Y3N (space group C2/m) by r²SCAN → net moment 0.00 μB per atom
Sr2MnOS3 (space group P21) by r²SCAN → net moment 0.00 μB per atom
BeTe2O3F4 (space group Pmn21) by HSE06+D3 → net moment 0.00 μB per atom
Mn$_{2}$FeGa$_{7}$N$_{10}$ (space group No. 115) by PBEsol → net moment 0.00 μB per atom
rhombohedral ZnB2O4 (space group R-3, rhombohedral) by HSE06 → net moment 0.00 μB per atom
Sr(VO)$_{2}$(PO$_{4}$)$_{2}$ (space group No. 43) by r2SCAN+U (remark: the magnetic order is undecided) → net moment 0.13 μB per atom
FeBe$_{3}$ (space group No. 59) by r²SCAN → net moment 0.00 μB per atom
SnCF$_{8}$ (space group No. 14) by r2SCAN+rVV10 → net moment 0.00 μB per atom
Mg$_{2}$MnWN$_{4}$ (space group No. 51) by r²SCAN → net moment 0.00 μB per atom
Li$_{3}$PdTe$_{2}$ (space group No. 71) by r²SCAN → net moment 0.00 μB per atom
ScMgNi$_{5}$ (space group No. 164) by r²SCAN (remark: the magnetic order is undecided) → net moment 0.18 μB per atom
Pt$_{2}$GaSe$_{5}$F (space group No. 25) by r2SCAN+rVV10 → net moment 0.00 μB per atom
Ba$_{3}$Ti$_{3}$H$_{2}$O$_{6}$ (space group No. 63) by r²SCAN → net moment 0.00 μB per atom
Cu$_{3}$HfO$_{5}$ (space group No. 2) by r2SCAN+U → net moment 0.00 μB per atom
BaCu$_{3}$O$_{4}$ (space group No. 123) by r2SCAN+U (remark: the magnetic order is undecided) → net moment 0.00 μB per atom
Mg$_{3}$Mo$_{2}$O$_{8}$F$_{2}$ (space group No. 166) by r2SCAN+rVV10 → net moment 0.00 μB per atom
BaWCu$_{2}$ (space group No. 166) by r²SCAN → net moment 0.00 μB per atom
InTaO (space group P4/nmm) by r²SCAN (remark: the magnetic order is undecided) → net moment 0.00 μB per atom
CdZnSn$_{2}$Sb$_{4}$ (space group No. 7) by r2SCAN+rVV10 → net moment 0.00 μB per atom
CoPdO$_{4}$ (space group No. 13) by r2SCAN+U → net moment 0.17 μB per atom
CrSnS2 (space group P2/c) by r²SCAN → net moment 0.00 μB per atom
In$_{5}$Ge$_{3}$ (space group No. 14) by r²SCAN → net moment 0.00 μB per atom
Ag$_{3}$ScZrTe$_{5}$ (space group No. 62) by r2SCAN+rVV10 → net moment 0.00 μB per atom
NbCrCo2 (space group P3m1) by r²SCAN → net moment 0.56 μB per atom